Crystal, Case, Functional, Remark, Result
"Ca-Ta codoped zincblende GaN with 4.17% and 2.08% of the cations replaced, respectively", "relaxed lattice parameters and positions (zero stress), one Ga45Ca2TaN48 SQS, no configurational averaging", DFT (LDA), not checked against measurements, unit-cell dimension a 4.493 Å
a-In–Ga–Zn–O with cation ratio In:Ga:Zn = 2:1:1, "Zn atom (bonded to 4 O; 2.01 Å from the defect) at an O vacancy (charge +2; the missing O was bonded to 2 Ga and 1 Zn; nearest metals Zn at 2.0 Å, Ga at 2.2 Å, Ga at 2.3 Å, Ga at 2.5 Å and Ga at 3.3 Å)", HSE06 on r2SCAN geometries, such values missed their lab check; a learned potential made the glass, ⁶⁷Zn quadrupolar coupling constant C_Q 25.6 MHz